Simulation summary

ωB97M-V//r2SCAN+rVV10 predicts that (1,3-cyclohexadiene)(p-cymene)ruthenium adsorbed on a full inhibitor layer of (dimethylamino)trimethylsilane (bound by SiMe3(NMe2) + H* → SiC3H9* + C2H7N; 2.8 per nm²) on amorphous SiO2 with 4.1 OH per nm² (1.45 nm² cell) (remark: not checked against measurements; one patch of a glass that a learned potential made; the slab has a lower form) has an E_ads of the molecule (negative = bound) of -0.87 eV.

ωB97M-V//r2SCAN+rVV10 predicts that Mo(CO)6 adsorbed on Cl/NH-terminated β-Si₃N₄(0001) (6.0 Cl nm⁻², 6.0 NH nm⁻²) (supercell area of 1.50 nm²) (remark: not checked against measurements) has an E_ads of the molecule (negative = bound) of -0.43 eV.

r2SCAN+rVV10 gives (cyclopentadienyl)tris(dimethylamido)hafnium adsorbed on a full inhibitor layer of HCOOH (bound by HCOOH → CHO2* + ½ H2; 7.6 per nm²) on bare Ru(0001) (1.57 nm² cell) (remark: not checked against measurements) an E_ads of the molecule (negative = bound) of -1.12 eV.

rev-vdW-DF2//r2SCAN+rVV10 gives tetrakis(dimethylamido)zirconium adsorbed on a full inhibitor layer of aniline (bound by aniline → C6H6N* + ½ H2; 2.0 per nm²), less one molecule per cell, on bare W(110) (1.48 nm² cell) (remark: not checked against measurements) an E_ads of the molecule (negative = bound) of -2.21 eV.